Calculated properties

formula	space group	case	theory	result
MgZnSSe	P3m1	(11-20) surface, 6.1 Å film	GGA-PBE	E$_{vac}$ − E$_{CBM}$ 3.36 eV
rock-salt LaSe	Fm-3m	(110) surface, 12.8 Å film	rev-vdW-DF2	DOS within ~0.2 eV of E$_F$ 0.684 states/eV per atom